First-principles data

Hf3S2Se3Te (space group P3m1), biaxial ε∥ = -0.8%, (0001) plane / LDA / calculated band gap Eg: 0.0 eV